Computed values

Pb3SnTe4 in #12 by r²SCAN -> density 7.581 g/cm³, average nearest-neighbor distance 3.222 angstrom, cell parameter a 15.23 angstrom, lattice parameter b 4.591 angstrom, unit cell dimension c 7.956 angstrom, β angle of the conventional unit cell 100.1 °
Mo2ReSSe5 in Cm, -2.4% biaxial strain in the (001) plane by r2SCAN+D3(BJ) -> cell parameter a 5.535 angstrom, lattice parameter b 9.558 angstrom, unit cell dimension c 6.786 angstrom, density 7.727 g/cm³, average nearest-neighbor distance 2.447 angstrom, shortest S–neighbor distance in the first coordination shell 2.355 angstrom